DFT results

BaAu₆Al₂Sn₂ in P1̄, #2 | r²SCAN | cell volume per atom: 24 Å3/atom
HfCrAs₂ in P3̄m1, #164 | r²SCAN | logarithmic volume derivative of the magnetic moment: 0.82 | bulk modulus under hydrostatic loading: 105 GPa
Mg₃Zn₂In in P4/mmm, #123 | r²SCAN | Fermi-level DOS projected onto Zn 3d orbitals (per eV per Zn atom): 0.005 | Fermi-level DOS projected onto In 5s orbitals (per eV per In atom): 0.12 | Fermi-level DOS projected onto In 5p orbitals (per eV per In atom): 0.38
YAg₂SnSe₄ in P2/m, #10 | r²SCAN | reflectance trough wavelength: 570 nm | dip reflectance: 26 %
Ag₆CoF₁₂ in P1̄, #2 | r2SCAN+U | plasma energy: 0.54 eV | root-mean-square Fermi velocity: 0.66 ×10⁵ m/s | product of electrical resistivity ρ and carrier mean free path λ: 118 ×10⁻¹⁶ Ω m² | lowest plasma frequency ωp: 0.44 eV | largest principal value of ωp: 0.61 eV | best-axis ρλ: 96.8 ×10⁻¹⁶ Ω m²
MgZrTi₃S₈ in R3̄m, #166 | r²SCAN | Fermi-level DOS projected onto Zr 4d orbitals (per eV per Zr atom): 0.58 | Fermi-level DOS projected onto Ti 3d orbitals (per eV per Ti atom): 1.03 | Fermi-level DOS projected onto S 3p orbitals (per eV per S atom): 0.080
C₈H₁₀F₃N₃O₃ in P1̄, #2 | HSE | calculated VBM–CBM gap: 4.5 eV
In₃Sn₃Se₈ in R3̄m, #166 | r2SCAN+rVV10 | unscreened Drude ħω_p: 2.30 eV | lowest principal unscreened plasma frequency: 2.06 eV | position of the lowest plasmon resonance: 0.82 eV | transparency window width above the plasmon energy: 0.00 eV | αs (opaque sample): 68 % | visible light transmittance of a 10 nm film: 49 %
BiMnOsO₆ in P4₂nm, #102 | r2SCAN+U | cell volume per atom: 13 Å3/atom
C2H8CoMoN2O4 in P21/c | r2SCAN+rVV10 | N 2p orbital occupancy per atom: 4.1 | occupied N 2p band center relative to the valence band maximum: -6.32 eV | H 1s orbital occupancy per atom: 0.6 | occupied H 1s band center relative to the valence band maximum: -7.04 eV | Co 3d orbital occupancy per atom: 7.2 | occupied Co 3d band center relative to the valence band maximum: -1.99 eV
Ca₂Au₄Zn₃Ge in P4̄m2, #115 | r²SCAN | imaginary part of the dielectric constant due to interband transitions at 3 eV: 4.5 | imaginary part of the dielectric constant due to interband transitions at 5 eV: 5.5
Hf₂Mn₂In in Cmmm, #65 | r²SCAN | maximum local spin magnetic moment μ_spin within a sphere: 3.42 μ_B
C₁₆H₁₃NO₂S in Cc, #9 | r2SCAN+rVV10 | calculated minimum direct band gap: 2.49 eV
Sc2MnZnC in P4/mmm | r²SCAN | reflectance trough wavelength: 620 nm | dip reflectance: 41 %
ScZrPd₂Sn₂ in R3m, #160 | r²SCAN | magnitude of the Zr quadrupole coupling constant: 2.69 MHz | highest-frequency Zr NQR line: 0.806 MHz
MnAu₄In in P4/mmm, #123 | r²SCAN | calculated energy gap including spin-orbit interaction: 0.00 eV